Calculated properties

## simple hexagonal P
r2SCAN+rVV10 results
magnetization M: 0.0 μ_B/atom

## CuFeO(OH)<sub>2</sub>F (Cc)
r2SCAN results
magnetization M: 0.0 μ_B/atom

## Ag<sub>2</sub>ReCl<sub>6</sub> (Fm-3m)
r2SCAN results
magnetization M: 0.0 μ_B/atom

## NaTlTe<sub>2</sub> (I-42d)
PBE results
magnetization M: 0.0 μ_B/atom

## HfTiSe<sub>4</sub> (P2/m)
r2SCAN+rVV10 results
magnetization M: 0.0 μ_B/atom

## Cu<sub>3</sub>Mn<sub>4</sub>IrO<sub>12</sub> (R-3)
r2SCAN results
magnetization M: 0.0 μ_B/atom

## Zr<sub>2</sub>Pb<sub>15</sub>S<sub>3</sub> (P-6m2)
r2SCAN results
magnetization M: 0.0 μ_B/atom

## Li3(BF4)F2 (P-3m1)
r2SCAN results
magnetization M: 0.0 μ_B/atom

## K2MnCl2F4 (I4/mmm)
r2SCAN results
magnetization M: 0.3 μ_B/atom

## Cs<sub>3</sub>BiBr<sub>6</sub> (P2<sub>1</sub>/c)
PBE results
magnetization M: 0.0 μ_B/atom

## CsMnFeSb<sub>2</sub> (Cmmm)
r2SCAN results
magnetization M: 0.0 μ_B/atom

## NiMn<sub>2</sub>Fe<sub>2</sub>Se<sub>5</sub> (C2)
r2SCAN results
magnetization M: 0.0 μ_B/atom

## Sc<sub>2</sub>O<sub>2</sub>Se (P6<sub>3</sub>/mmc)
r2SCAN+rVV10 results
magnetization M: 0.0 μ_B/atom

## ErV<sub>2</sub>B<sub>6</sub> (P6/mmm)
PBE results
remark: 4f moments left out
magnetization M: 0.0 μ_B/atom

## Mn3PbN (#221)
r2SCAN results
magnetization M: 0.8 μ_B/atom

## CaO (Pm-3m)
r2SCAN results
magnetization M: 0.0 μ_B/atom